## LuTiNbO6 (R3)
HSE06 results
cell volume per atom: 12.6 Å³ per atom

## LiMg₂Sb (Fm3̄m)
r²SCAN, for the best-conducting or the mean polarisation results
lowest plasmon energy for the electric field along the most conductive direction or averaged over directions: 2.85 eV

## Ac₄As₃Br (Pm3̄m)
r²SCAN+rVV10 results
total magnetic moment per atom: 0.00 μB/atom

## HgNa₂Sr₂ (P4/nmm)
r²SCAN, from the optical spectrum results
Drude plasma frequency: 3.75 eV

## K₂O₇SrTa₂ (I4/mmm)
r2SCAN results
high-frequency relative permittivity: 3.84
frequency of the softest optical mode at the Brillouin-zone center: 67 1/cm
ω_max(Γ) with LO–TO splitting: 821 1/cm
lowest polar phonon frequency: 100 1/cm
static birefringence: 4.27

## cubic antiperovskite Ca₃NSb
r2SCAN results
theoretical Kane energy at the minimum direct band gap: 1.69 eV

## KPSn (P3m1)
a fit to the RPA's screening (on r²SCAN's bands) results
inverse screening length: 1.14 Å⁻¹

## rock-salt BaO (Fm-3m)
r2SCAN results
mass per unit volume: 5.98 g/cm³
formation energy ΔEcp relative to the most competing phases: -511 meV/atom
atomisation energy per atom: 5.20 eV/atom
expt.: density = 5.992 g/cm³ (cubic, single crystal, 298 K), cohesive energy = 5.1 eV per atom (six-coordinate structure)